Simulation summary

An As<sub>Se</sub> center in 2H-WSe<sub>2</sub> (-0.5% biaxial strain in the (0001) plane, 1/16 doping) was studied in PBE+D3(BJ), where its a equals 3.264 Å, its c-axis lattice parameter equals 12.67 Å, its average distance from the impurity site to the 3 nearest atoms equals 2.534 Å and its relative change in mean atomic volume equals -1.121 %.

Bi<sub>2</sub>Sb<sub>4</sub>Te<sub>9</sub> (P1, #1) was studied in r2SCAN+D3(BJ), where its a equals 4.312 Å, its b equals 10.70 Å and its c-axis lattice parameter equals 11.43 Å.

PbSiC<sub>2</sub> (P3m1, #156) was studied in GGA-PBEsol, where its a equals 3.384 Å and its c-axis lattice parameter equals 16.90 Å.

An In<sub>Sn</sub> center in CdSnSb<sub>2</sub> (R3m, #160) (1 in every 7 substituted) was studied in GGA-PBE, where its a equals 4.681 Å, its c-axis lattice parameter equals 22.89 Å, its average distance from the impurity site to the 4 nearest atoms equals 2.922 Å and its relative change in mean atomic volume equals -0.363 %.

Experiment gives MgCu2 (Fd-3m) a density of 5.76 g/cm³ (single crystal, 298 K). MgCu<sub>2</sub> (I4<sub>1</sub>/amd, #141) was studied in r²SCAN, where its a equals 4.929 Å, its c-axis lattice parameter equals 6.937 Å, its calculated density equals 5.967 g/cc, its ⟨d<sub>NN</sub>⟩ equals 2.598 Å and its mean Mg–neighbor distance (16 nearest neighbors) equals 2.917 Å.

Within r²SCAN, YNbO<sub>4</sub> (P2/c, #13) is found to have an a of 5.108 Å, a b of 5.432 Å and a c-axis lattice parameter of 5.312 Å.

Within r²SCAN, Zn2SeTe (R3m) is found to have an a of 4.170 Å and a c-axis lattice parameter of 20.40 Å.

As measured, TiGe2 (TiSi2 type, Fddd) has a density of 6.69 g/cm³ (X-ray). TiGe<sub>2</sub> (Immm, #71) was studied in GGA-PBEsol, where its a equals 3.074 Å, its b equals 3.515 Å, its c-axis lattice parameter equals 8.709 Å, its calculated density equals 6.816 g/cc, its ⟨d<sub>NN</sub>⟩ equals 2.729 Å and its shortest interatomic distance equals 2.729 Å.

Experiment gives HgTe (F-43m) a = 6.46 Å (sphalerite, 298 K) and a density of 8.079 g/cm³ (single crystal, 290 K). cubic HgTe (F-43m, #216) was studied in GGA-PBEsol, where its a equals 6.518 Å, its calculated density equals 7.873 g/cc, its ⟨d<sub>NN</sub>⟩ equals 2.822 Å and its mean Te–neighbor distance (4 nearest neighbors) equals 2.822 Å.

Within GGA-PBEsol, an O<sub>N</sub> center (site 4 of 6) in Al<sub>3</sub>B<sub>5</sub>N<sub>8</sub> (Cm, #8) (1 in every 16 substituted) is found to have an a of 9.759 Å, a b of 5.485 Å, a c-axis lattice parameter of 4.809 Å, an average distance from the impurity site to the 2 nearest atoms of 1.622 Å and a relative change in mean atomic volume of 0.921 %.

Within GGA-PBEsol, S substituting for N in InBNAs (P3m1) (25% S) is found to have an a of 3.503 Å, a c-axis lattice parameter of 5.974 Å, a ⟨d<sub>NN</sub>⟩ at the dopant site of 1.934 Å and a relative change in mean atomic volume of 7.330 %.

Within LDA, a Bi<sub>Mg</sub> center in spinel MgGa<sub>2</sub>O<sub>4</sub> (1 in every 4 substituted) is found to have an a of 8.440 Å, an average distance from the impurity site to the 4 nearest atoms of 2.195 Å and a relative change in mean atomic volume of 6.678 %.

Within PBE+D3(BJ), a P<sub>Te</sub> center in trigonal Te (1 in every 27 substituted) is found to have an a of 4.325 Å, a c-axis lattice parameter of 5.824 Å, an average distance from the impurity site to the 2 nearest atoms of 2.586 Å and a relative change in mean atomic volume of -1.975 %.

Within PBE+D3(BJ), Sc2Sb2S3Te3 (Cm) is found to have an a of 19.59 Å, a b of 3.925 Å, a c-axis lattice parameter of 7.022 Å, a calculated density of 5.061 g/cc, a ⟨d<sub>NN</sub>⟩ of 2.657 Å and an angle between the a and c axes of the conventional cell of 99.02 degrees.

Experiment gives BiI3 (R-3) a = 7.498 Å (BiI3 type) and a density of 5.8 g/cm³ (hexagonal, 298 K). rhombohedral BiI3 (R-3) was studied in PBE+D3(BJ), where its a equals 7.525 Å, its c-axis lattice parameter equals 20.64 Å, its calculated density equals 5.806 g/cc, its ⟨d<sub>NN</sub>⟩ equals 3.089 Å and its average spacing between neighboring layers equals 6.878 Å.

Within GGA-PBE, NiZnSe<sub>2</sub> (R-3m, #166) is found to have an a of 3.632 Å, a c-axis lattice parameter of 18.27 Å, a calculated density of 6.731 g/cc, a ⟨d<sub>NN</sub>⟩ of 2.543 Å and a shortest interatomic distance of 2.491 Å.